Crystal  Symmetry  Method  Result
CuSrBaGeSi₂  Fmmm  DFT-r2SCAN  mean interband ε2 from 800 to 2500 nm 13
cesium palladium telluride CsPd₂Te₃  P3̄m1  r2SCAN+rVV10  electron effective mass 0.44 electron masses